Calculated properties

| Formula | Symmetry | Case | Method | Bulk modulus [GPa] |
|---|---|---|---|---|
| TaMoC₂ | P6̄m2 | (1,1) superlattice | MACE-MPA-0 (machine-learned potential) | 361 |
| Ag₂ScAlO₄ | P2/c | (2,2) superlattice | MACE-MPA-0 (machine-learned potential) | 138 |
| CdHgTe2 | P3m1 | 3 + 3 superlattice | r²SCAN | 40 |
| La₂Rh₄Si₄ON | P4/mmm | (1,1) superlattice | SevenNet-l3i5 (machine-learned potential) | 168 |
| TiGaRuIr | P3m1 | (3,3) superlattice | SevenNet-l3i5 (machine-learned potential) | 234 |
| Y10BC | P21/m | 2 + 2 superlattice | MACE-MPA-0 (machine-learned potential) | 44 |
| MoWCr2Ni2 | Pmma | 2 + 2 superlattice | PET-OMat-S (machine-learned potential) | 242 |
| KAgBr₂ | P4/mmm | (1,1) superlattice | PBEsol | 28 |
| Cu₆InSn | P4/mmm | (1,1) superlattice | PET-OMAD-S (machine-learned potential) | 118 |
| EuLiTeH | P4/nmm | - | SevenNet-0 (machine-learned potential) | 37 |
| cadmium diarsenide | I4₁22 | - | PBEsol | 45 |
| GdYRu₂Pd₂ | Pmma | (2,2) superlattice | PET-OMat-S (machine-learned potential) | 135 |
| Ga₄TeSeS₂ | P3m1 | (1,1) superlattice | PET-OMat-S+D3(BJ) (machine-learned potential) | 31 |
| YOs₂ | Fd3̄m | - | PET-MAD-S 1.6 (machine-learned potential) | 173 |
| Ba₂AgAuIn | Pmmm | (1,1) superlattice | PET-MAD-S 1.6 (machine-learned potential) | 34 |
| ZrVCN | Pmma | - | SevenNet-0 (machine-learned potential) | 276 |